DFT results

r2SCAN ΔSCF on r2SCAN+rVV10 geometries run on clean α-Al2O3(0001) surface, surface Al atom (bonded to 3 O, and to Cl of the adsorbate; 0.3 Å above the adsorbate-free surface's top heavy atom) beside reacted SiCl4 (split into Cl3Si (on Al and O) and Cl (on Al)), surface concentration Γ = 0.73 nm⁻² (remark: its lab check passed, but had no case like this; its calibration, in a metal, may not carry over; other products may be lower) finished: core-level Al 2p3/2 binding energy (from the vacuum level of the adsorbate-free surface, calibrated to one measured line) = 78.93 eV